DFT results

YLuO2H2 (P-4m2) by DFT (PBEsol) → ΔEf -2.33 eV/atom
TaWMo3 (I4mm) by AM05 → ΔEf -0.11 eV/atom
LuNiSiN (#129) by DFT (LDA) → ΔEf -1.31 eV/atom
TaMoRu4Pt2 (I4/mmm) by DFT (PBEsol) → ΔEf -0.32 eV/atom
Co3Si (Fm-3m) by DFT (r2SCAN) → ΔEf -0.26 eV/atom
CuGa₃P₂S₂ (#115) by MACE-MPA-0 (machine-learned potential) → ΔEf -0.50 eV/atom
CdMgSe₂ (#26) by hybrid DFT (HSE06) → ΔEf -1.09 eV/atom
TmZn₂ (#74) by DFT (PBEsol) → ΔEf -0.35 eV/atom
Sn₄SiGe₃ (#8) by hybrid DFT (HSE06) → ΔEf 0.07 eV/atom
CsRb₂BiF₆ (#146) by rMS-RPBEl → ΔEf -2.50 eV/atom
Zn₂Sn₂Bi₃As (#5) by PET-MAD-S 1.6 (machine-learned potential) → ΔEf -0.02 eV/atom
LaIrZn (#187) by SOGGA → ΔEf -0.42 eV/atom
Y₄AgAu₃Te₂ (#44) by MACE-MPA-0 (machine-learned potential) → ΔEf -0.91 eV/atom
Fe₈SbAs₂P (#44) by SevenNet-l3i5 (machine-learned potential) → ΔEf -0.16 eV/atom
Sc2Br4ICl (Cm) by vdW-DF2 → ΔEf -2.03 eV/atom
HfGa2Al3 (P-4m2) by DFT (PBEsol) → ΔEf -0.23 eV/atom
In3AlAsSb3 (Cm) by DFT (r2SCAN) → ΔEf -0.27 eV/atom
Cs₂Na₃LiF₆ (#5) by MS0 (remark: doubtful: it includes the strain energy of another functional's geometry) → ΔEf -2.76 eV/atom
BeZn₂Se₂Te (#156) by DFT (r2SCAN) → ΔEf -0.73 eV/atom
SrMgRh₂Ge₂ (#164) by r2SCAN+SOC → ΔEf -0.73 eV/atom
ScSnIO₆ (#149) by WC (remark: doubtful: it relaxed to a cell whose proportions differ from the given one's by over 8%) → ΔEf -1.67 eV/atom
YGa2Cu3O6 (C2/m) by DFT (r2SCAN) → ΔEf -1.85 eV/atom
In₇P₄Sb₃ (#160) by DFT (r2SCAN) → ΔEf -0.26 eV/atom
Mo2PtRh (P4/mmm) by PET-MAD-S 1.6 (machine-learned potential) → ΔEf -0.25 eV/atom